- Li2MnTiSe4 [P2/m]: r2SCAN mean Bader basin volume (Li) 3.8 Å³, mean Bader basin volume (Mn) 11.7 Å³, mean Bader basin volume (Ti) 10.0 Å³, mean Bader basin volume (Se) 31.2 Å³
- hexagonal PtCuZn3Sn2 [No. 194]: r2SCAN states at the Fermi level per eV per atom of its element (Pt 5d) 0.18, states at the Fermi level per eV per atom of its element (Cu 3d) 0.068, states at the Fermi level per eV per atom of its element (Zn 3d) 0.006, states at the Fermi level per eV per atom of its element (Sn 5s) 0.085, states at the Fermi level per eV per atom of its element (Sn 5p) 0.31